DFT results

r²SCAN predicts that Zn$_8$Pt$_4$Sr in I4/mmm, #139 has a DOS at E$_F$ with SOC of 0.36 per eV per atom.

r²SCAN+rVV10 predicts that ScTlTe$_2$ in P6$_3$/mmc, #194 has an energy above the ground-state hull of 0.0 meV atom⁻¹, a cohesive energy of 3.97 eV atom⁻¹, a density of 6.74 g/cm³ and an E$_{form}$ (SOC) of -1.037 eV atom⁻¹.

r²SCAN predicts that Al$_8$Cr$_4$Lu in I4/mmm, #139 has an aluminum 3p occupation number per atom of 2.2 and an Al 3p-band center vs. E$_F$ (occupied states) of -3.72 eV.

r²SCAN gives AuPt$_2$Cr in P4/mmm, #123 a maximum ρλ over the transport axes of 12.0 ×10⁻¹⁶ Ω m² and a current spin polarization of 41 %.

r²SCAN shifted to the HSE06 gap predicts that AgBi$_6$O$_{20}$As$_4$ in P$\bar{1}$, #2 has a static refractive index n(0) of 2.13, a high-frequency dielectric constant of 4.55, a RI at 589 nm of 2.41, a long-wavelength Δn of 0.076, a Δn at 589 nm of 0.279 and a direct-transition absorption onset at α = 1 × 10⁴ cm⁻¹ of 2.05 eV.

r²SCAN+rVV10 predicts that Pt$_2$CoRb$_2$S$_4$ in C2/m, #12 has a sulfur 3p occupation number per atom of 4.7 and a VBM-referenced center of mass of the occupied S 3p partial DOS of -4.15 eV.

r²SCAN+rVV10 predicts that LaCuSe2 in P3m1 has a formation energy of -1.44 eV atom⁻¹.

r²SCAN gives the 119Sn nuclear gamma resonance (NGR) spectrum of Sn$_6$V$_6$Nb in P6/mmm, #191 a mean isomer shift δ with respect to CaSnO$_3$ or SnO$_2$ of 1.76 mm/s.

r²SCAN+rVV10 predicts that C4H4CuIN2S in P-1 has an energy separation between the two highest valence bands of 0.00 eV.

HSE06 predicts that W₂CrCsO₈ in P-3m1, no. 164 has a calculated band gap of 4.68 eV.

r²SCAN predicts that Pd$_4$MgSb in Cmmm, #65 has a minimum magnesium–palladium bond distance d$_{min}$ of 2.70 Å and a minimum palladium–antimony bond distance d$_{min}$ of 2.70 Å.

r²SCAN predicts that CaLi$_2$SiS$_4$ in I$\bar{4}$2m, #121 has an average atomic basin volume of lithium from Bader analysis of 3.7 Å³, an average atomic basin volume of calcium from Bader analysis of 14.4 Å³, an average atomic basin volume of silicon from Bader analysis of 5.4 Å³ and an average atomic basin volume of sulfur from Bader analysis of 31.9 Å³.

r²SCAN+rVV10 gives La$_3$Ge$_2$S$_8$I in C2/c, #15 a lanthanum 5d occupation number per atom of 1.7, a lanthanum 4f occupation number per atom of 0.2, a VBM-referenced center of mass of the occupied La 4f partial DOS of -1.45 eV, a germanium 4s occupation number per atom of 1.2, a VBM-referenced center of mass of the occupied Ge 4s partial DOS of -9.99 eV and a germanium 4p occupation number per atom of 2.2.

r²SCAN gives V$_3$Ta$_3$Sb$_2$ in R32, #155 a small-sphere absorption in water over the 400–700 nm range of 12 μm²/μm³ and a small-sphere absorption in water over the 700–1350 nm range of 3.6 μm²/μm³.

r²SCAN predicts that Al$_8$Au$_5$Y$_2$Si$_2$ in Cmmm, #65 has an average volume per atom of 18.7 Å³/atom.

r²SCAN + SOC gives HgCs$_2$Br$_4$ in P2$_1$/c, #14 a VB spin splitting of 0.00 meV, a valence-band spin-splitting coefficient α of 0.00 eV Å, a SOC-induced conduction-band spin splitting of 0.00 meV and a spin-splitting parameter α of the conduction band of 0.00 eV Å.